{"compound": "rutile GeO₂", "space_group": "P4₂/mnm", "system": "H–vacancy complex (Hᵢ–V_Ge), charge -2, spin 1/2, about Cs symmetry, nucleus: Ge with 6 O at 1.77 to 1.96 Å, 4.34 Å from the atom with the most spin", "method": "HSE06 hybrid DFT", "⁷³Ge NQCC (eQV_zz/h) [MHz]": 20.4, "ηQ": 0.88, "spin density integrated over the atom's Voronoi cell [electrons]": -0.001}